Simulation summary

Crystal; Space group; Case; Method; Remark; Result
MgPt₂Ga; No. 139; neutral gallium vacancy defect, 32-atom cell; optB88-vdW; -; density of states within about 0.4 eV of the Fermi level 0.229 states/eV per atom
Cu₂HgSnSe₂Te₂; No. 42; -; DFT (PBEsol); -; density of states within about 0.4 eV of the Fermi level 0.173 states/eV per atom
SrIrSi; No. 198; -; DFT-LDA; -; density of states within about 0.4 eV of the Fermi level 0.593 states/eV per atom
MgMnSn₄; No. 69; neutral manganese vacancy defect, 24-atom cell; r2SCAN+rVV10; -; "density of states within about 0.4 eV of the Fermi level 0.477 states/eV per atom; spin polarisation near the Fermi level -3.06 %; net spin moment of the cell 3.096 μB; largest spin moment on one atom 3.679 μB"
RhPtGa₄; No. 123; -; HISS; doubtful; density of states within about 0.4 eV of the Fermi level 0.389 states/eV per atom
Lu₂HfIn₅; No. 65; -; HSE12+SOC; -; "density of states within about 0.4 eV of the Fermi level 0.478 states/eV per atom; energy of mixing from Lu3In5 and Hf3In5 in the Cmmm structure 27.08 meV/atom"
K₂Mo₃As₃; No. 187; neutral arsenic on the molybdenum site (site 1 of 2), 32-atom cell; HSE06 hybrid DFT; -; density of states within about 0.4 eV of the Fermi level 0.323 states/eV per atom
La2InGe2; P4/mbm; -; r2SCAN+SOC; -; density of states within about 0.4 eV of the Fermi level 0.434 states/eV per atom
Hf₅S₂Se₆Te₂; No. 156; neutral oxygen interstitial, 45-atom cell; r2SCAN+D3(BJ); -; density of states within about 0.4 eV of the Fermi level 0.169 states/eV per atom
Ta₅WMo₆; No. 71; neutral oxygen interstitial, 24-atom cell; HSE06 hybrid DFT; -; density of states within about 0.4 eV of the Fermi level 0.432 states/eV per atom
Ca₄MgAg₃; No. 123; neutral oxygen interstitial, 32-atom cell; SG4; -; density of states within about 0.4 eV of the Fermi level 0.687 states/eV per atom
TaNb₄CN₄; No. 107; neutral niobium vacancy defect (site 1 of 4), 50-atom cell; HSE06 hybrid DFT; doubtful: the average over energy may be far from the value at the Fermi level itself, and can even change the other way; density of states within about 0.4 eV of the Fermi level 0.288 states/eV per atom
Cu₄In₃Bi; No. 25; -; r2SCAN+SOC; -; density of states within about 0.4 eV of the Fermi level 0.365 states/eV per atom
Hf₆Zr₂Mn; No. 189; -; r2SCAN+SOC; -; density of states within about 0.4 eV of the Fermi level 1.076 states/eV per atom
PtIn₂; No. 225; -; r2SCAN meta-GGA; -; density of states within about 0.4 eV of the Fermi level 0.330 states/eV per atom
Sr₃Pd₄Bi₂Sb₂; No. 164; neutral palladium vacancy defect (8-fold site), 44-atom cell; HSE06 hybrid DFT; -; density of states within about 0.4 eV of the Fermi level 0.315 states/eV per atom